At the ωB97M-V/SMD//B3LYP-D4 level, the first TS of aqueous H3PO4-mediated Hf-N bond cleavage in the oxidised Hf nitride surface model cluster HfF3-NHHf(OH)3 (3 further explicit waters, etchant at 1 mol/L, a path on which the metal first binds the new group; at this point: Hf-O forms) shows a Wiberg bond index of the Hf–N bond to the leaving group of 0.53, an IAO net charge q(Hf) of the central atom of 1.91 e, a q_IAO(leaving N) of -1.00 e and a Wiberg bond index of the forming Hf–O bond of 0.07.
At the ωB97M-V/SMD//B3LYP-D4 level, the transition state in the aqueous cleavage of the Hf-N bond of HfF3-NHHf(OH)3 (a cluster model of the oxidised surface of a nitride of Hf) by acid hydrolysis with H3O⁺ (3 further explicit waters, etchant at 1 mol/L, hydrolysis; at this point: Hf-N breaks) shows a Wiberg bond index of the Hf–N bond to the leaving group of 0.05, an IAO net charge q(Hf) of the central atom of 1.97 e and a q_IAO(leaving N) of -0.96 e.
According to ωB97M-V/SMD//B3LYP-D4, the first TS of aqueous HCl-mediated Hf-N bond cleavage in the oxidised Hf nitride surface model cluster HfF3-NHHf(OH)3 (3 further explicit waters, etchant at 1 mol/L, its parts already together, a path on which the metal first binds the new group; at this point: Hf-Cl forms) has a Wiberg bond index of the Hf–N bond to the leaving group of 0.44, an IAO net charge q(Hf) of the central atom of 1.86 e, a q_IAO(leaving N) of -0.98 e and a Wiberg bond index of the forming Hf–Cl bond of 0.11.